[DFT-HSE06] Ta3W3Cr2 in Immm: cell volume per atom = 15.5 Å³ per atom
[DFT-PBEsol] tetragonal Au4Zr in I4/m, ε_biax = +1% in the (001) plane: cell volume per atom = 17.6 Å³ per atom
[DFT-r2SCAN] cubic Ti2U in Fd-3m: bulk modulus B0 = 103 GPa
[CHGNet 0.3.0+D3(BJ) (machine-learned potential)] tetragonal ordered CdSe0.5Te0.5 in P-4m2, +2% uniaxial deformation along [100]: strain energy = 0.267 meV per atom, uniaxial stress (tension positive) = 0.064 GPa
[DFT-PBEsol] Rb2ZnSnTe4 in I-42m, -1.5% uniaxial strain along [001], other dimensions held: effective mass of electrons = 0.28 m0
[MACE-MPA-0 (machine-learned potential)] hexagonal Fe4C2AsSe in P-6m2: minimum optical phonon frequency ω_min at the Γ point (imaginary modes negative) = 12.01 cm⁻¹
[DFT-PBEsol] FeMnPtPd2Ni3 in Pm: magnetization M = 1.17 μB per atom
[r2SCAN+rVV10] cubic Sn4Pd7NiHf4 in P-43m: cell volume per atom = 17.2 Å³ per atom